formula  space group  system  theory  remark  substitutional energy [eV]
rhombohedral cadmium metasilicate  R32  Li<sub>Cd</sub>, 1 of 8 replaced  PET-OMat-S (machine-learned potential)  -  -2.21
orthorhombic titanium tantalum carbide (TiTa<sub>3</sub>C<sub>4</sub>)  Pmmm  Sc<sub>Ta</sub> (site 2 of 2), 1 of 12 replaced  PBE  doubtful  -0.52
hexagonal tantalum molybdenum sulfide (TaMoS<sub>4</sub>)  P-6m2  Cr<sub>Mo</sub>, 1-in-4 doping, with +1% equibiaxial strain parallel to (0001)  PET-OMat-S (machine-learned potential)  doubtful: it includes the strain energy of another functional's geometry  0.94
tetragonal lithium hydroxide  P4/nmm  Mn<sub>Li</sub>, 1-in-8 doping, with -1% equibiaxial strain parallel to (001)  PBE  doubtful: it includes the strain energy of another functional's geometry  3.83
tetragonal ordered InP<sub>0.5</sub>Sb<sub>0.5</sub>  P-4m2  Sn<sub>Sb</sub>, 1 of 8 replaced  PET-OMAD-S+D3(BJ) (machine-learned potential)  -  0.66
tetragonal indium aluminum arsenide (In<sub>2</sub>AlAs<sub>3</sub>)  I-4m2  Se<sub>As</sub> (next to 2 Al and 2 In), 1 of 15 replaced  r²SCAN  -  0.46
ThCr2Si2-type BaRh<sub>2</sub>As<sub>2</sub>  I4/mmm  Al<sub>As</sub>, 1 of 10 replaced  PBEsol  -  0.42
tetragonal PbSiC<sub>2</sub>  P-4m2  Al<sub>Si</sub>, 1 of 8 replaced  LAK  doubtful: it includes the strain energy of another functional's geometry  0.28
IrO2  P42/mnm  Cr substituting for Ir, 1 in 8  PBEsol  doubtful  -3.26
tetragonal BaCd<sub>11</sub> intermetallic  I4<sub>1</sub>/amd  Ag<sub>Cd</sub> (site 2 of 3), 1 of 22 replaced  SevenNet-0 (machine-learned potential)  -  0.03
hexagonal sodium tin phosphide (NaSnP)  P6<sub>3</sub>mc  Bi<sub>Sn</sub>, 1 of 8 replaced  r2SCAN+rVV10  -  1.09
In2AlAsSb2  Imm2  Ge substituting for Al, under -4.5% of biaxial strain in the (001) plane ({001} on the underlying tetragonal axes), 1 in 5  PBE  doubtful  1.03